Within DFT (r2SCAN), a (110) slab of CuS2 (copper disulphide) in Pa-3 (S termination above Cu2S2) is found to have a surface energy per unit area of 0.52 J m-2.
A (101) slab of YCo2B2 in I4/mmm (B termination above Co) was studied in DFT (r2SCAN), where its surface energy per unit area equals 2.67 J m-2.
The (001) surface of CaNb2O6 in C2/m (ending in half a plane of Ca over O) was studied in DFT (r2SCAN), where its surface energy per unit area equals 0.98 J m-2.
Within DFT (r2SCAN), a (001) slab of TbPd2Si2 in I4/mmm (a half-occupied layer of Tb termination above Si) is found to have a surface energy per unit area of 1.85 J m-2.
Within DFT (r2SCAN), a (110) slab of Mn2FeGe3 in Cmmm (a half-occupied layer of MnGe termination above Ge) is found to have a surface energy per unit area of 1.35 J m-2.
Within r2SCAN+rVV10, a (110) slab of AgHg2GaSe4 in I-42m (a half-occupied layer of Hg termination above Se) is found to have a surface energy per unit area of 0.44 J m-2.
A (10-1) slab of NaAuS4O14 in P2_1/c (a half-occupied layer of O termination above O, S, 2 O, a half-occupied layer of O, S, a half-occupied layer of O, O, O, NaAu, O, S, O, O, 2 O, a half-occupied layer of O and S) was studied in DFT (r2SCAN), where its surface energy per unit area equals 0.16 J m-2.
Within r2SCAN+rVV10, a (0001) slab of Sr2Bi2Se5 in P-3m1 (Se termination above Bi) is found to have a surface energy per unit area of 0.15 J m-2.
A (103) slab of NdOCl (neodymium oxide chloride) in P4/nmm (Cl termination above NdO) was studied in DFT (r2SCAN), where its surface energy per unit area equals 0.67 J m-2.
The (001) surface of Ti5NbC5 in C2/m (ending in half a plane of Ti over TiC) was studied in DFT (r2SCAN), where its surface energy per unit area equals 2.69 J m-2.
A (001) slab of C6H8Li2O4 in P-1 (H termination above H and 2 H) was studied in r2SCAN+rVV10, where its surface energy per unit area equals 0.07 J m-2.
A (010) slab of Bi2CuSnS5 in Cmc2_1 (SnS2 termination above Bi) was studied in DFT (r2SCAN), where its surface energy per unit area equals 0.34 J m-2.